Formula  Case  Method  Remark  Result
amorphous multicomponent oxide with In, Ga and Zn cations in a mole ratio of 3:1:2  O atom (bonded to 3 In and 1 Zn at 2.03 to 2.55 Å), quenched structure 1, no defects  LAK on r2SCAN geometries  such values missed their lab check; a learned potential made the glass  C_Q(¹⁷O) 1.51 MHz
amorphous In-Ga-O with In:Ga = 3:1  O atom (bonded to 3 In; to 4 In without the defect; 3.50 Å from the defect) at an O vacancy (charge +2; the missing O was bonded to 2 In and 1 Ga; nearest metals In at 2.4 Å, In at 2.5 Å, Ga at 3.0 Å, In at 3.2 Å and Ga at 3.4 Å)  HSE06 on r2SCAN geometries  such values missed their lab check; a learned potential made the glass  C_Q(¹⁷O) 3.00 MHz
amorphous In-Zn-O with In:Zn = 1:1  O atom (bonded to 2 In and 2 Zn at 1.98 to 2.16 Å), quenched structure 2, no defects  LAK on r2SCAN geometries  such values missed their lab check; a learned potential made the glass  C_Q(¹⁷O) 1.60 MHz
amorphous In-Ga oxide (In:Ga = 2:1)  O atom (bonded to 4 In at 2.08 to 2.40 Å), defect-free, quenched sample 2  HSE06 on r2SCAN geometries  such values missed their lab check; a learned potential made the glass  C_Q(¹⁷O) 2.62 MHz
amorphous In-Ga-O with In:Ga = 1:2  O atom (bonded to 1 In and 2 Ga; 1.92 Å from the defect) at interstitial H (charge -1; as a hydroxyl; nearest metals Ga at 2.5 Å, In at 2.6 Å, Ga at 2.6 Å, In at 2.8 Å and Ga at 2.9 Å)  HSE06 on r2SCAN geometries  such values missed their lab check; a learned potential made the glass; metals trap two of the electrons, and in HSE06 such forms are almost never as stable as charge +1; includes a lasting rearrangement of the glass  C_Q(¹⁷O) 4.73 MHz
amorphous In-Zn-O with In:Zn = 1:5  O atom (bonded to 4 Zn; 3.61 Å from the defect) at interstitial H (charge +1; as a hydroxyl; nearest metals Zn at 2.4 Å, Zn at 2.4 Å, Zn at 2.4 Å, Zn at 2.5 Å and Zn at 2.5 Å)  LAK on r2SCAN geometries  such values missed their lab check; a learned potential made the glass  C_Q(¹⁷O) -2.42 MHz
reduced-density amorphous InGaZnO4 (ρ = 5.53 g cm⁻³)  O atom (bonded to 2 In and 2 Zn; 3.74 Å from the defect) at interstitial H (charge +1; as a hydroxyl; nearest metals Zn at 2.4 Å, Ga at 2.6 Å, Ga at 2.6 Å, In at 3.1 Å and Zn at 3.2 Å)  HSE06 on r2SCAN geometries  such values missed their lab check; a learned potential made the glass; the sign means little, as η is near 1  C_Q(¹⁷O) 1.55 MHz
amorphous In-Ga-Zn oxide (In:Ga:Zn = 5:1:6)  O atom (bonded to 1 Ga and 2 Zn; 1.63 Å from the defect) at interstitial H (charge -1; as a hydroxyl; nearest metals Zn at 2.3 Å, Zn at 2.3 Å, Zn at 2.5 Å, In at 2.6 Å and Ga at 2.7 Å)  HSE06 on r2SCAN geometries  such values missed their lab check; a learned potential made the glass; it may ionize in a larger cell; metals trap two of the electrons, and in HSE06 such forms are almost never as stable as charge +1; includes a lasting rearrangement of the glass  C_Q(¹⁷O) 2.79 MHz
amorphous In2O3  O atom (bonded to 4 In; to 3 In without the defect; 2.77 Å from the defect) at an O vacancy (charge +2; the missing O was bonded to 4 In; nearest metals In at 2.2 Å, In at 2.3 Å, In at 2.3 Å, In at 2.7 Å and In at 3.6 Å)  LAK on r2SCAN geometries  such values missed their lab check; a learned potential made the glass; includes a lasting rearrangement of the glass  C_Q(¹⁷O) -1.13 MHz
amorphous multicomponent oxide with In, Ga and Zn cations in a mole ratio of 2:2:1  O atom (bonded to 4 In at 2.10 to 2.18 Å), quenched structure 5, no defects  LAK on r2SCAN geometries  such values missed their lab check; a learned potential made the glass  C_Q(¹⁷O) 3.31 MHz
amorphous Ga-Zn-O with Ga:Zn = 5:1  O atom (bonded to 3 Ga at 1.84 to 2.05 Å), quenched structure 1, no defects  r²SCAN  such values missed their lab check; a learned potential made the glass  C_Q(¹⁷O) 6.68 MHz; asymmetry parameter η of the electric field gradient tensor 0.33
amorphous In-Ga-O with In:Ga = 1:1  O atom (bonded to 2 In and 1 Ga; 3.19 Å from the defect) at interstitial H (charge -1; as H on metal; nearest metals Ga at 1.7 Å, In at 2.0 Å, Ga at 3.3 Å, In at 3.3 Å and In at 3.4 Å)  LAK on r2SCAN geometries  such values missed their lab check; a learned potential made the glass; usually not the lowest form at this charge  C_Q(¹⁷O) 3.93 MHz
amorphous In-Zn-O with In:Zn = 1:3  O atom (bonded to 1 In and 3 Zn; 3.80 Å from the defect) at an O vacancy holding two H (charge +2; as one H on metal and a hydroxyl; the missing O was bonded to 1 In and 3 Zn; nearest metals Zn at 2.0 Å, Zn at 2.3 Å, Zn at 2.4 Å, In at 2.4 Å and Zn at 3.2 Å)  r²SCAN  such values missed their lab check; a learned potential made the glass  C_Q(¹⁷O) 3.32 MHz; asymmetry parameter η of the electric field gradient tensor 0.45
amorphous In-Ga-Zn oxide (In:Ga:Zn = 3:1:1)  O atom (neighbours In at 2.08 Å (which has 5 O), In at 2.20 Å (5 O), In at 2.26 Å (6 O), Zn at 2.43 Å (5 O); 2.67 Å from the defect) at interstitial H (charge -1; as H on metal; nearest metals In at 1.8 Å, Zn at 1.9 Å, Ga at 2.7 Å, In at 2.9 Å and In at 3.3 Å)  HSE06 on r2SCAN geometries  such values missed their lab check; a learned potential made the glass; usually not the lowest form at this charge  C_Q(¹⁷O) -3.93 MHz; asymmetry parameter η of the electric field gradient tensor 0.75
amorphous Ga-Zn-O with Ga:Zn = 1:1  O atom (bonded to 1 Ga and 2 Zn; 3.10 Å from the defect) at an O vacancy holding one H (charge +1; as H on metal; the missing O was bonded to 2 Ga and 2 Zn; nearest metals Zn at 1.6 Å, Zn at 1.9 Å, Ga at 3.1 Å, Zn at 3.1 Å and Ga at 3.2 Å)  HSE06 on r2SCAN geometries  such values missed their lab check; a learned potential made the glass; includes a lasting rearrangement of the glass  C_Q(¹⁷O) 4.07 MHz
amorphous multicomponent oxide with In, Ga and Zn cations in a mole ratio of 2:1:1  O atom (bonded to 1 In, 1 Ga and 2 Zn at 1.83 to 2.56 Å), quenched structure 4, no defects  LAK on r2SCAN geometries  such values missed their lab check; a learned potential made the glass; the sign means little, as η is near 1  C_Q(¹⁷O) -2.95 MHz
amorphous multicomponent oxide with In, Ga and Zn cations in a mole ratio of 4:1:1  O atom (bonded to 4 In; 2.98 Å from the defect) at an O vacancy holding one H (charge +1; as H on metal; the missing O was bonded to 3 In and 1 Zn; nearest metals In at 2.0 Å, In at 2.2 Å, Zn at 2.3 Å, In at 2.4 Å and Zn at 3.2 Å)  r²SCAN  such values missed their lab check; a learned potential made the glass  C_Q(¹⁷O) -1.24 MHz; asymmetry parameter η of the electric field gradient tensor 0.65
amorphous multicomponent oxide with In, Ga and Zn cations in a mole ratio of 1:1:2  O atom (bonded to 1 Ga and 2 Zn; 3.16 Å from the defect) at interstitial H (charge -1; as a hydroxyl; nearest metals Zn at 2.5 Å, Zn at 2.6 Å, Ga at 2.9 Å, In at 3.4 Å and Ga at 3.5 Å)  LAK on r2SCAN geometries  such values missed their lab check; a learned potential made the glass; metals trap two of the electrons, and in HSE06 such forms are almost never as stable as charge +1; the sign means little, as η is near 1  C_Q(¹⁷O) -4.11 MHz
amorphous multicomponent oxide with In, Ga and Zn cations in a mole ratio of 1:4:1  O atom (bonded to 1 In and 2 Ga at 1.82 to 2.06 Å), quenched structure 2, no defects  HSE06 on r2SCAN geometries  such values missed their lab check; a learned potential made the glass; the sign means little, as η is near 1  C_Q(¹⁷O) 4.90 MHz
amorphous multicomponent oxide with In, Ga and Zn cations in a mole ratio of 2:1:2  O atom (bonded to 1 In and 3 Zn; 3.42 Å from the defect) at interstitial H (charge -1; as H on metal; nearest metals In at 1.9 Å, In at 2.0 Å, Zn at 3.1 Å, Zn at 3.3 Å and Zn at 3.5 Å)  r²SCAN  such values missed their lab check; a learned potential made the glass; usually not the lowest form at this charge; includes a lasting rearrangement of the glass  C_Q(¹⁷O) -2.62 MHz; asymmetry parameter η of the electric field gradient tensor 0.86
amorphous multicomponent oxide with In, Ga and Zn cations in a mole ratio of 5:1:3  O atom (bonded to 3 In and 1 Zn at 1.97 to 2.20 Å), quenched structure 1, no defects  LAK on r2SCAN geometries  such values missed their lab check; a learned potential made the glass  C_Q(¹⁷O) 1.27 MHz
amorphous multicomponent oxide with In, Ga and Zn cations in a mole ratio of 1:3:6  O atom (bonded to 1 Ga and 2 Zn; 2.95 Å from the defect) at an O vacancy (charge 0; the missing O was bonded to 1 Ga and 3 Zn; nearest metals Ga at 1.6 Å, Zn at 1.6 Å, Zn at 1.9 Å, Zn at 2.5 Å and Zn at 3.3 Å)  r²SCAN  such values missed their lab check; a learned potential made the glass  C_Q(¹⁷O) 3.92 MHz; asymmetry parameter η of the electric field gradient tensor 0.79
amorphous Ga2O3  O atom (bonded to 3 Ga at 1.85 to 1.90 Å) (the higher in coupling of 2 such), quenched structure 1, no defects  HSE06 on r2SCAN geometries  such values missed their lab check; a learned potential made the glass  C_Q(¹⁷O) 5.54 MHz
amorphous In-Ga-Zn oxide (In:Ga:Zn = 10:1:1)  O atom (bonded to 3 In; 2.87 Å from the defect) at an O vacancy (charge 0; the missing O was bonded to 4 In; nearest metals In at 2.0 Å, In at 2.0 Å, In at 2.5 Å, In at 3.0 Å and Zn at 3.4 Å)  r²SCAN  such values missed their lab check; a learned potential made the glass; it may ionize in a larger cell  C_Q(¹⁷O) 4.86 MHz; asymmetry parameter η of the electric field gradient tensor 0.65
amorphous Ga-Zn-O with Ga:Zn = 1:5  O atom (bonded to 4 Zn; 3.38 Å from the defect) at interstitial H (charge +1; as a hydroxyl; nearest metals Zn at 2.4 Å, Zn at 2.5 Å, Zn at 2.5 Å, Zn at 2.6 Å and Zn at 2.6 Å)  LAK on r2SCAN geometries  such values missed their lab check; a learned potential made the glass  C_Q(¹⁷O) -1.98 MHz
amorphous multicomponent oxide with In, Ga and Zn cations in a mole ratio of 2:3:1  O atom (bonded to 2 In and 1 Ga; 3.20 Å from the defect) at interstitial H (charge -1; as H on metal; nearest metals Ga at 1.8 Å, In at 2.0 Å, Ga at 2.8 Å, Ga at 3.0 Å and Ga at 3.2 Å)  LAK on r2SCAN geometries  such values missed their lab check; a learned potential made the glass; usually not the lowest form at this charge  C_Q(¹⁷O) 4.73 MHz
amorphous In-Zn-O with In:Zn = 1:2  O atom (bonded to 1 In and 3 Zn; 2.33 Å from the defect) at interstitial H (charge -1; as a hydroxyl; nearest metals Zn at 2.5 Å, Zn at 2.5 Å, Zn at 2.7 Å, In at 2.9 Å and Zn at 3.1 Å)  r²SCAN  such values missed their lab check; a learned potential made the glass; it may ionize in a larger cell; metals trap two of the electrons, and in HSE06 such forms are almost never as stable as charge +1; includes a lasting rearrangement of the glass  C_Q(¹⁷O) -2.30 MHz; asymmetry parameter η of the electric field gradient tensor 0.74